DFT results

crystal; space group; case; theory; result
SrMg2P2; P-3m1; -; PBEsol, with HSE06's band energies; "acoustic scattering fraction of the p-type resistivity ρ_ac/ρ (nearest 5%) 10 %; momentum scattering time of holes 21 fs; hole mobility μ_h along the tetragonal, trigonal or hexagonal c axis 42 cm2/V·s; μ_p along the axis of maximum hole mobility, from full matrix elements 48 cm2/V·s; absolute value of the Seebeck coefficient S at p = 10¹⁸ cm⁻³ (p-type, same model) 490 μV/K; density of states effective mass m*_d of holes from HSE06 bands 1.18 m_e"
Zn2SnS4; I-4, No. 82; carriers: holes; PBEsol, with HSE06's band energies; "acoustic scattering fraction of the p-type resistivity ρ_ac/ρ (nearest 5%) 5 %; density of states effective mass m*_d of holes from HSE06 bands 1.27 m_e"
Zn3BeTe4; P-43m, No. 215; -; PBEsol, with HSE06's band energies; "acoustic scattering fraction of the p-type resistivity ρ_ac/ρ (nearest 5%) 10 %; momentum scattering time of holes 42 fs; μ_p along the axis of maximum hole mobility, from full matrix elements 150 cm2/V·s; absolute value of the Seebeck coefficient S at p = 10¹⁸ cm⁻³ (p-type, same model) 420 μV/K; density of states effective mass m*_d of holes from HSE06 bands 0.78 m_e; product of the hole mobility and the 3/2 power of the relative DOS effective mass 100 cm2/V·s"
HfSnS3; Pnma; -; PBEsol, with HSE06's band energies; "acoustic scattering fraction of the p-type resistivity ρ_ac/ρ (nearest 5%) 0.00 %; momentum scattering time of holes 17 fs; μ_p along the axis of maximum hole mobility, from full matrix elements 52 cm2/V·s; absolute value of the Seebeck coefficient S at p = 10¹⁸ cm⁻³ (p-type, same model) 450 μV/K; density of states effective mass m*_d of holes from HSE06 bands 0.98 m_e; product of the hole mobility and the 3/2 power of the relative DOS effective mass 42 cm2/V·s"
SrSn3S4; Pm; -; PBEsol, with HSE06's band energies; "acoustic scattering fraction of the p-type resistivity ρ_ac/ρ (nearest 5%) 10 %; momentum scattering time of holes 18 fs; μ_p along the axis of maximum hole mobility, from full matrix elements 110 cm2/V·s; absolute value of the Seebeck coefficient S at p = 10¹⁸ cm⁻³ (p-type, same model) 430 μV/K; density of states effective mass m*_d of holes from HSE06 bands 0.78 m_e; product of the hole mobility and the 3/2 power of the relative DOS effective mass 55 cm2/V·s"
ilmenite-type ZnGeO3; R-3; -; PBEsol, with HSE06's band energies; "acoustic scattering fraction of the p-type resistivity ρ_ac/ρ (nearest 5%) 5 %; momentum scattering time of holes 6 fs; hole mobility μ_h along the tetragonal, trigonal or hexagonal c axis 5 cm2/V·s; μ_p along the axis of maximum hole mobility, from full matrix elements 5 cm2/V·s; absolute value of the Seebeck coefficient S at p = 10¹⁸ cm⁻³ (p-type, same model) 730 μV/K; density of states effective mass m*_d of holes from HSE06 bands 10.53 m_e"
Cu2GaAlO4; P-3m1, No. 164; -; PBEsol, with HSE06's band energies; "acoustic scattering fraction of the p-type resistivity ρ_ac/ρ (nearest 5%) 20 %; momentum scattering time of holes 17 fs; hole mobility μ_h along the tetragonal, trigonal or hexagonal c axis 5 cm2/V·s; μ_p along the axis of maximum hole mobility, from full matrix elements 16 cm2/V·s; absolute value of the Seebeck coefficient S at p = 10¹⁸ cm⁻³ (p-type, same model) 770 μV/K; density of states effective mass m*_d of holes from HSE06 bands 16.59 m_e"
CaSnO3; R-3; -; PBEsol, with HSE06's band energies; "acoustic scattering fraction of the p-type resistivity ρ_ac/ρ (nearest 5%) 5 %; momentum scattering time of holes 5 fs; hole mobility μ_h along the tetragonal, trigonal or hexagonal c axis 2 cm2/V·s; μ_p along the axis of maximum hole mobility, from full matrix elements 3 cm2/V·s; absolute value of the Seebeck coefficient S at p = 10¹⁸ cm⁻³ (p-type, same model) 770 μV/K; density of states effective mass m*_d of holes from HSE06 bands 14.72 m_e"
Mg2Al2Se4S; P3m1, No. 156; carriers: holes; PBEsol, with HSE06's band energies; "acoustic scattering fraction of the p-type resistivity ρ_ac/ρ (nearest 5%) 5 %; density of states effective mass m*_d of holes from HSE06 bands 1.19 m_e"
Al2CS; P-3m1, No. 164; carriers: holes; PBEsol, with HSE06's band energies; "acoustic scattering fraction of the p-type resistivity ρ_ac/ρ (nearest 5%) 20 %; density of states effective mass m*_d of holes from HSE06 bands 5.39 m_e"
MgCd2S3; Cmc2_1, No. 36; -; PBEsol, with HSE06's band energies; "acoustic scattering fraction of the p-type resistivity ρ_ac/ρ (nearest 5%) 15 %; momentum scattering time of holes 16 fs; μ_p along the axis of maximum hole mobility, from full matrix elements 19 cm2/V·s; absolute value of the Seebeck coefficient S at p = 10¹⁸ cm⁻³ (p-type, same model) 560 μV/K; density of states effective mass m*_d of holes from HSE06 bands 1.89 m_e; product of the hole mobility and the 3/2 power of the relative DOS effective mass 44 cm2/V·s"